Simulation summary

Within DFT (LDA), rock-salt InP (space group Fm-3m) is found to have a mean density of states in a window of roughly ±0.2 eV centred on EF of 0.514 states/eV per atom and a Fermi velocity averaged over the Fermi surface of 7.844 10⁵ m/s.

Within mBEEF, delta-Al3Ni2 (-3% uniaxial strain along [11-20]) is found to have a mean density of states in a window of roughly ±0.2 eV centred on EF of 0.252 states/eV per atom, an E(ε) − E(0) of 8.382 meV per atom and a tension-positive uniaxial stress of -6.649 GPa.

NiAgCu3 (space group Imm2, #44) (+3% biaxial strain in the (001) plane) was studied in hybrid DFT (HSE06), where its mean density of states in a window of roughly ±0.2 eV centred on EF equals 0.273 states/eV per atom, its E(ε) − E(0) equals 9.541 meV per atom and its direction-averaged in-plane stress σip (positive for tension) equals 4.025 GPa.

Ca6Mg2C (space group Fm-3m, #225) was studied in DFT-PBEsol (remark: doubtful), where its mean density of states in a window of roughly ±0.2 eV centred on EF equals 0.966 states/eV per atom.